Simulation summary

Task: estimate the transition-state theory on rev-vdW-DF2//r2SCAN+rVV10 result for the reaction CoCp(CO)2 → Co(C5H5)(CO)* + CO* (CoCp(CO)2 = dicarbonyl(cyclopentadienyl)cobalt) at a full inhibitor layer of (dimethylamino)trimethylsilane (bound by SiMe3(NMe2) → SiC5H14N* + ½ H2; 2.0 per nm²) on clean Co(0001) (1.47 nm² periodic slab, gas held at 10 Pa) (remark: not checked against measurements; from a constrained structure, not a true saddle; the product can fall back, so it assumes a further step that takes 1 s; with estimated vibrations).
Answer: log10(r$_{net}$ / s⁻¹) per site at 150 °C, competing reactions neglected 1.5, log10(r$_{net}$ / s⁻¹) per site at 250 °C, competing reactions neglected 1.2 and log10(r$_{net}$ / s⁻¹) per site at 350 °C, competing reactions neglected -0.5

Q: What does transition-state theory on HSE06-D3(BJ)//r2SCAN+rVV10 give for the reaction O-H* + ZnEt2 → O-ZnEt* + C2H6 (ZnEt2 = diethylzinc) at a full inhibitor layer of (dimethylamino)trimethylsilane (bound by SiMe3(NMe2) + H* → SiC3H9* + C2H7N; 2.7 per nm²) on amorphous Al$_2$O$_3$ surface with an OH density of 7.2 nm⁻² (1.11 nm² periodic slab, gas held at 10 Pa) (remark: not checked against measurements; one patch of a glass that a learned potential made; the slab has a lower form; with estimated vibrations)?
A: The log10(r$_{net}$ / s⁻¹) per site at 150 °C, competing reactions neglected is -0.4, the log10(r$_{net}$ / s⁻¹) per site at 250 °C, competing reactions neglected is -0.5 and the log10(r$_{net}$ / s⁻¹) per site at 350 °C, competing reactions neglected is -0.5.

Task: estimate the transition-state theory on rev-vdW-DF2//r2SCAN+rVV10 result for the reaction Hf(NEtMe)4 → Hf(NEtMe)3* + NEtMe* (Hf(NEtMe)4 = tetrakis(ethylmethylamido)hafnium) at a full inhibitor layer of butanethiol (bound by BuSH → C4H9S* + ½ H2; 6.1 per nm²), less one molecule per cell, on bare W(110) (1.48 nm² cell, gas at 10 Pa) (remark: not checked against measurements; from a constrained structure, not a true saddle; the final products' energy is unknown; the reference layer relaxed to a lower form; with estimated vibrations).
Answer: log10(r$_{net}$ / s⁻¹) per site at 150 °C, competing reactions neglected -88.5, log10(r$_{net}$ / s⁻¹) per site at 250 °C, competing reactions neglected -73.0 and log10(r$_{net}$ / s⁻¹) per site at 350 °C, competing reactions neglected -62.4

Task: estimate the transition-state theory on r2SCAN+rVV10 result for the reaction Mo(CO)6 → Mo(CO)5* + CO* at a full inhibitor layer of trimethoxy(propyl)silane (bound by Si(nPr)(OMe)3 → SiC5H13O2* + CH3O*; 1.7 per nm²) on bare TiN(100) (1.78 nm² cell, gas at 10 Pa) (remark: not checked against measurements; an unconfirmed saddle; the product can fall back, so it assumes a further step that takes 1 s; with estimated vibrations).
Answer: log10(r$_{net}$ / s⁻¹) per site at 150 °C, competing reactions neglected -8.3, log10(r$_{net}$ / s⁻¹) per site at 250 °C, competing reactions neglected -9.7 and log10(r$_{net}$ / s⁻¹) per site at 350 °C, competing reactions neglected -10.7

Task: estimate the transition-state theory on HSE06-D3(BJ)//r2SCAN+rVV10 result for the reaction O-H* + SiH2I2 → O-SiHI2* + H2 at a full inhibitor layer of (dimethylamino)trimethylsilane (bound by SiMe3(NMe2) + H* → SiC3H9* + C2H7N; 2.8 per nm²) on amorphous SiO2 with 4.1 OH per nm² (1.45 nm² cell, gas at 10 Pa) (remark: not checked against measurements; one patch of a glass that a learned potential made; the slab has a lower form; with estimated vibrations).
Answer: log10(r$_{net}$ / s⁻¹) per site at 250 °C, competing reactions neglected -17.6, log10(r$_{net}$ / s⁻¹) per site at 400 °C, competing reactions neglected -13.9 and log10(r$_{net}$ / s⁻¹) per site at 550 °C, competing reactions neglected -11.5

Q: What does transition-state theory on rev-vdW-DF2//r2SCAN+rVV10 give for the reaction C6H6N* + H* → aniline at a full inhibitor layer of aniline (bound by aniline + NH2* → C6H6N* + NH3; 3.8 per nm²) on aminated monoclinic HfO2(001), with 3.8 bridging NH2 and 3.8 bridging OH per nm² (1.06 nm² cell) (remark: r2SCAN+rVV10 missed its lab check on layers' densities and losses; the slab has a lower form)?
A: The log10(r$_{net}$ / s⁻¹) per site at 150 °C, competing reactions neglected is 1.6, the log10(r$_{net}$ / s⁻¹) per site at 250 °C, competing reactions neglected is 4.7, the log10(r$_{net}$ / s⁻¹) per site at 350 °C, competing reactions neglected is 6.8 and the log10(r$_{net}$ / s⁻¹) per site at 450 °C, competing reactions neglected is 8.2.

Q: What does transition-state theory on rev-vdW-DF2//r2SCAN+rVV10 give for the reaction [C4H9S]* + HfCl4 → Cl* + [C4H9S]HfCl3 at a full inhibitor layer of butanethiol (bound by BuSH → C4H9S* + ½ H2; 5.7 per nm²) on Ru(0001), with a quarter layer of O in hcp hollows (2×2) (1.76 nm² cell, gas at 10 Pa) (remark: not checked against measurements; from a constrained structure, not a true saddle; the top may be a constrained point on the way into the layer; with estimated vibrations)?
A: The log10(r$_{net}$ / s⁻¹) per site at 150 °C, competing reactions neglected is -30.1, the log10(r$_{net}$ / s⁻¹) per site at 250 °C, competing reactions neglected is -24.5 and the log10(r$_{net}$ / s⁻¹) per site at 350 °C, competing reactions neglected is -20.6.

Q: What does transition-state theory on optB88-vdW//r2SCAN+rVV10 give for the reaction C8H17S* → C8H16 + SH* at a full inhibitor layer of 1-octanethiol (bound by OctSH → C8H17S* + ½ H2; 5.9 per nm²) on clean Mo(110) (in-plane cell area 1.54 nm²) (remark: r2SCAN+rVV10 missed its lab check on layers' densities and losses; a higher saddle may lie on the way; with estimated vibrations)?
A: The log10(r$_{net}$ / s⁻¹) per site at 150 °C, competing reactions neglected is -11.3, the log10(r$_{net}$ / s⁻¹) per site at 250 °C, competing reactions neglected is -5.6, the log10(r$_{net}$ / s⁻¹) per site at 350 °C, competing reactions neglected is -2.0 and the log10(r$_{net}$ / s⁻¹) per site at 450 °C, competing reactions neglected is 0.3.

Task: estimate the transition-state theory on rev-vdW-DF2//r2SCAN+rVV10 result for the reaction [C6H7N]* + Ru(tmm)(CO)3 → [C6H7N]Ru(tmm)(CO)2* + CO (Ru(tmm)(CO)3 = tricarbonyl(trimethylenemethane)ruthenium) at a full inhibitor layer of aniline (bound by aniline → aniline*; 1.8 per nm²) on clean Pt(111) (1.67 nm² periodic slab, gas held at 10 Pa) (remark: not checked against measurements; a spectator ligand has slipped on or left its metal; an unconfirmed saddle; the product can fall back, so it assumes a further step that takes 1 s; the separated products may be too high; with estimated vibrations).
Answer: log10(r$_{net}$ / s⁻¹) per site at 150 °C, competing reactions neglected -2.2, log10(r$_{net}$ / s⁻¹) per site at 250 °C, competing reactions neglected -2.2 and log10(r$_{net}$ / s⁻¹) per site at 350 °C, competing reactions neglected -3.1

Task: estimate the transition-state theory on r2SCAN+rVV10 result for the reaction Ru(chd)(CO)2* + H2 → RuH(chd)(CO)2* + H* (with that H on an atom that held the fragment) on amorphous MoO3 with 4.1 OH per nm² (a model of molybdenum's native oxide), carrying the product of Ru(chd)(CO)3 → Ru(chd)(CO)2* + CO (1.46 nm² cell, gas at 10 Pa) (remark: not checked against measurements; a spin crossing wasn't calculated; one patch of a glass that a learned potential made; the precursor's own reaction is doubtful; the product can fall back, so it assumes a further step that takes 1 s).
Answer: log10(r$_{net}$ / s⁻¹) per site at 150 °C, competing reactions neglected -2.9, log10(r$_{net}$ / s⁻¹) per site at 250 °C, competing reactions neglected -3.3, log10(r$_{net}$ / s⁻¹) per site at 350 °C, competing reactions neglected -4.4 and log10(r$_{net}$ / s⁻¹) per site at 450 °C, competing reactions neglected -5.2

Q: What does transition-state theory on r2SCAN+rVV10 give for the reaction Ru(EtCp)2 → C14H17Ru* + H* (by C-H scission; Ru(EtCp)2 = bis(ethylcyclopentadienyl)ruthenium) at a full inhibitor layer of thiophene (bound by thiophene → C4H3S* + ½ H2; 4.7 per nm²) on bare Cu(111) (1.48 nm² cell, gas at 10 Pa) (remark: not checked against measurements; a higher saddle may lie on the way; an unconfirmed saddle; assumes that the H is carried off; the inhibitors move aside, over an unknown barrier; with estimated vibrations)?
A: The log10(r$_{net}$ / s⁻¹) per site at 150 °C, competing reactions neglected is -23.9, the log10(r$_{net}$ / s⁻¹) per site at 250 °C, competing reactions neglected is -19.4 and the log10(r$_{net}$ / s⁻¹) per site at 350 °C, competing reactions neglected is -16.4.

Q: What does transition-state theory on optB88-vdW//r2SCAN+rVV10 give for the reaction O-[C5H13O2Si]* + MoCl5 → O-MoCl4* + [C5H13O2Si]Cl at a full inhibitor layer of trimethoxy(propyl)silane (bound by Si(nPr)(OMe)3 + H* → SiC5H13O2* + CH4O; 2.0 per nm²), less one molecule per cell, on amorphous WO$_3$ with 4.1 OH/nm² (model of the native oxide on W) (1.46 nm² periodic slab, gas held at 10 Pa) (remark: not checked against measurements; an unconfirmed saddle; one patch of a glass that a learned potential made; the separated products may be too high; with estimated vibrations)?
A: The log10(r$_{net}$ / s⁻¹) per site at 250 °C, competing reactions neglected is -4.9, the log10(r$_{net}$ / s⁻¹) per site at 400 °C, competing reactions neglected is -3.9 and the log10(r$_{net}$ / s⁻¹) per site at 550 °C, competing reactions neglected is -3.2.

Task: estimate the transition-state theory on optB88-vdW//r2SCAN+rVV10 result for the reaction N-H* + HfCp(NMe2)3 → N-Hf(C5H5)(NMe2)2* + HNMe2 (HfCp(NMe2)3 = (cyclopentadienyl)tris(dimethylamido)hafnium) on NH$_2$/NH-terminated amorphous Si$_3$N$_4$ (4.3 NH$_2$/nm², 4.3 NH/nm²) (1.16 nm² periodic slab, gas held at 10 Pa) (remark: r2SCAN+rVV10 missed its lab check on sticking probabilities; a lower, reacted state exists; its edge-sharing tetrahedra may be unusually reactive; one patch of a glass that a learned potential made; the slab has a lower form).
Answer: log10(r$_{net}$ / s⁻¹) per site at 150 °C, competing reactions neglected 3.0, log10(r$_{net}$ / s⁻¹) per site at 250 °C, competing reactions neglected 1.6, log10(r$_{net}$ / s⁻¹) per site at 350 °C, competing reactions neglected 0.7 and log10(r$_{net}$ / s⁻¹) per site at 450 °C, competing reactions neglected 0.1

Task: estimate the transition-state theory on r2SCAN+rVV10 result for the reaction Ru(C5H5)(CO)2* + H2 → RuH(C5H5)(CO)2* + H* (with that H on an atom that held the fragment, and then RuC7H6O2 leaves to the gas) on amorphous Ta2O5 with 4.7 OH per nm², carrying the product of O-H* + RuCpEt(CO)2 → O-Ru(C5H5)(CO)2* + C2H6 (1.27 nm² cell, gas at 10 Pa) (remark: not checked against measurements; an upper limit; one patch of a glass that a learned potential made; the slab has a lower form).
Answer: log10(r$_{net}$ / s⁻¹) per site at 150 °C, competing reactions neglected -11.6, log10(r$_{net}$ / s⁻¹) per site at 250 °C, competing reactions neglected -8.7, log10(r$_{net}$ / s⁻¹) per site at 350 °C, competing reactions neglected -6.7 and log10(r$_{net}$ / s⁻¹) per site at 450 °C, competing reactions neglected -5.3

Q: What does transition-state theory on r2SCAN+rVV10 give for the reaction Si-H* + MoO2(acac)2 → Si-(MoO2(acac)2·H)* (MoO2(acac)2 = bis(acetylacetonato)dioxomolybdenum) on Si(100)-(2×1), with one H on each dimer atom (2.36 nm² cell, gas at 10 Pa) (remark: this method missed its lab check on sticking probabilities; a spin crossing wasn't calculated; the path was followed in a higher electronic state)?
A: The log10(r$_{net}$ / s⁻¹) per site at 150 °C, competing reactions neglected is -5.4, the log10(r$_{net}$ / s⁻¹) per site at 250 °C, competing reactions neglected is -4.7, the log10(r$_{net}$ / s⁻¹) per site at 350 °C, competing reactions neglected is -4.3 and the log10(r$_{net}$ / s⁻¹) per site at 450 °C, competing reactions neglected is -4.3.

Task: estimate the transition-state theory on r2SCAN+rVV10 result for the reaction Ge-H* + PH2(tBu) → Ge-tBu* + PH3 (PH2(tBu) = (tert-butyl)phosphine) on dimerized Ge(100)-(2×1) surface saturated with one H atom per dimer atom (1.28 nm² periodic slab, gas held at 10 Pa) (remark: this method missed its lab check on sticking probabilities; from a constrained structure, not a true saddle; with estimated vibrations).
Answer: log10(r$_{net}$ / s⁻¹) per site at 150 °C, competing reactions neglected -21.0, log10(r$_{net}$ / s⁻¹) per site at 250 °C, competing reactions neglected -17.0, log10(r$_{net}$ / s⁻¹) per site at 350 °C, competing reactions neglected -14.3 and log10(r$_{net}$ / s⁻¹) per site at 450 °C, competing reactions neglected -12.3